DD-PBE0 on HSE06 geometries predicts that a Ca substitutional on Al adjacent to interstitial H in wurtzite AlN (charge -1, spin 1/2, about Cs symmetry, nucleus: N with 4 Al at 1.88 to 1.92 Å, 2.16 Å from the atom with the most spin) (remark: this charge is never the stable one) has an a_iso(¹⁴N) of 9.83 MHz, a ¹⁴N anisotropic hyperfine constant b (A∥ = a + 2b) of 2.75 MHz, a ¹⁴N NQCC of -0.15 MHz and an atomic spin population (Voronoi partitioning) of 0.048 electrons.